Simulation summary

Calculations on the ligand transfer F* + SiCl4 → Cl* + SiFCl3, which hands Cl to a top Ti atom (originally bonded to 4 O and 2 F) on anatase TiO2(101) after fluorination to 10.3 F nm⁻² (1.16 nm² surface cell) with rev-vdW-DF2//r2SCAN+rVV10 (remark: not checked against measurements) yield an adsorption energy before reaction (negative if bound) of -0.28 eV, a reaction energy (from the separated reactants to the separated products) of -0.30 eV, a reaction energy (from the separated reactants to the adsorbed products, before desorption) of -0.55 eV and a desorption energy of the gaseous product of 0.25 eV.
With HSE06 on r2SCAN+rVV10 geometries, we obtain for zinc blende Al0.75Sc0.25N doped with 8.33% La on the cation sites (no applied stress, one SQS realization with cell contents Al32Sc12La4N48) (remark: not checked against measurements) a highest filled level relative to the wurtzite phase's (aligned at the anions) of -0.12 eV and a lowest empty level relative to the wurtzite phase's (aligned at the anions) of -0.30 eV.
Calculations on a Ga atom (neighbours O at 1.79, 1.82, 1.89 and 1.90 Å; nearest metal Ga at 2.89 Å; 4.61 Å from the defect) at an O vacancy holding two H (charge +1; as H2; the missing O was bonded to 3 Ga; nearest metals Ga at 1.7 Å, Ga at 2.6 Å, Ga at 2.8 Å, Ga at 2.9 Å and Ga at 3.4 Å) in amorphous Ga-Zn oxide (Ga:Zn = 5:1) with LAK on r2SCAN geometries (remark: not checked against measurements; a learned potential made the glass; the isotropic part lacks core polarization; this form is never the stable one in HSE06) yield an isotropic ⁶⁹Ga hyperfine coupling of 21.9 MHz, a principal ⁶⁹Ga hyperfine value (smallest in size) of 21.0 MHz, a principal ⁶⁹Ga hyperfine value (middle in size) of 21.2 MHz and a principal ⁶⁹Ga hyperfine value (largest in size) of 23.5 MHz.
Calculations on LaNi2Si in R-3m with r2SCAN + Boltzmann transport with electron-phonon scattering (remark: this method missed its lab check) yield a phonon-limited resistivity at 295 K (along a) of 12.2 μΩ cm, a phonon-limited resistivity at 295 K (along c) of 47.1 μΩ cm, a phonon-limited resistivity at 295 K (from the conductivity's mean over directions) of 16.2 μΩ cm and an electron mean free path at 295 K, as ρλ over the phonon-limited resistivity of 6.90 nm.